DFT results

At the RPBE level, Pb8C5Ge3 [Pm, no. 6] (pressure: 10 GPa) shows a density of states within about 0.4 eV of the Fermi level of 0.329 states/eV per atom.
According to MS2, In [R-3m, no. 166] (remark: doubtful) has a density of states within about 0.4 eV of the Fermi level of 0.448 states/eV per atom.
According to r2SCAN, W6Ir5Pt [Pmm2, no. 25] (pressure: 10 GPa) has a density of states within about 0.4 eV of the Fermi level of 0.524 states/eV per atom.
According to r2SCAN, VZr [Pm-3m, no. 221] has a density of states within about 0.4 eV of the Fermi level of 0.578 states/eV per atom and a largest spin moment on one atom of 2.523 μB.
According to rev-vdW-DF2, orthorhombic PdS2 [Pbca, no. 61] (-1% (001) biaxial strain) has a density of states within about 0.4 eV of the Fermi level of 0.122 states/eV per atom, an energy relative to the unstrained cell of 1.427 meV/atom and a mean in-plane stress, positive in tension of -1.502 GPa.
According to r2SCAN+rVV10, MgCuO2 [Amm2, no. 38] has a density of states within about 0.4 eV of the Fermi level of 0.283 states/eV per atom.
According to r2SCAN+D3(BJ), Al3B3N4Sb2 [Amm2] (remark: doubtful) has a density of states within about 0.4 eV of the Fermi level of 0.204 states/eV per atom.
According to r2SCAN+rVV10, Sr3CoFe2O6 [P4/mmm, no. 123] has a density of states within about 0.4 eV of the Fermi level of 0.317 states/eV per atom, a spin polarisation near the Fermi level of -64.06 % and a largest spin moment on one atom of 3.232 μB.